Computed values

compound  symmetry  system  method  remark  electron work function [eV]
Y<sub>3</sub>AsS<sub>2</sub>  Immm  (100) slab, 7.9 Å thick  HSEsol  -  2.9
Mg<sub>2</sub>ZrTi  -  (110) slab, ca. 8 Å thick, outermost magnesium exchanged for silver  PBEsol  doubtful: the cells may be in different spin or electronic states, so their differences needn't come from the stated change  3.7
Zr<sub>2</sub>VTe<sub>6</sub>  -  neutral vacancy on the tellurium sublattice (next to 2 V and 1 Zr) in a sheet, supercell size: 27 atoms  HISS  doubtful: this k-mesh is coarse for a metal  5.2
Sc<sub>4</sub>HfAl<sub>2</sub>  R-3m  (10-11) slab, 8.2 Å thick  SOGGA  -  2.9
Sr2CaZn9  C2/m  (100) surface, 13.5 Å film  r2SCAN+SOC  -  2.8
TiTa<sub>2</sub>WN<sub>4</sub>  P3m1  (11-20) slab, 7.2 Å thick  v2-sregTM  -  4.5
Hf1 S2 Se2 Ta1  -  nanosheet  r2SCAN+rVV10  doubtful  4.9
ZrNbNiP  P2<sub>1</sub>/m  (010) slab, 7.1 Å thick  r²SCAN  -  3.8